Simulation summary

C38H36 (P-1) by r2SCAN+rVV10 → electron band mass 7.40 m_0
C20H14N6PdS4 (P-1) by r2SCAN+rVV10 → electron band mass 8.10 m_0